Calculations on Th5Ge4Se (Immm, no. 71) with r2SCAN yield a formation energy from the elements of -1.13 eV atom⁻¹. With PBE0, we obtain for Sr3V2O8 (R-3m) a formation energy from the elements of -2.98 eV atom⁻¹. With r²SCAN+rVV10, we obtain for LuMoO4 (P-1) a formation energy from the elements of -2.88 eV atom⁻¹. With r2SCAN, we obtain for the (20-21) surface plane of Ba-Rh-Ga compound BaRh3Ga2 (P6/mmm, no. 191) a surface energy of 1.36 J m-2.